Calculated properties

HSE06 ΔSCF on r2SCAN+rVV10 geometries run on dried amorphous SiO2, with strained, exposed Si and 1.4 free OH per nm², N atom (bonded to 2 H and C, and to Si of the surface) of intact adsorbed BuNH2, coverage 0.69 per nm² (remark: its lab check passed, but had no case like this; one small patch, and a learned potential made the glass; the surface is metastable, as it has a lower form) finished: binding energy Eb of the nitrogen 1s level with respect to the vacuum level of the surface without adsorbates (calibrated to one measured line) = 407.53 eV